Computed values

orthorhombic Rb2Cu2STe in Amm2, Sb substitutional on S (Sb_S), site fraction 1/6 / DFT (PBEsol) / M_tot per cell: 1 Bohr magnetons / highest spin magnetic moment among all atomic sites: 0.150 Bohr magnetons
tetragonal Hf2NbTe2 in I4/mmm, nanosheet, number of layers: 1 / r2SCAN+D3(BJ) / average nearest-neighbor distance: 2.942 Å / vertical height h between the lowest and highest atoms: 5.951 Å / unit-cell parameter a: 3.640 Å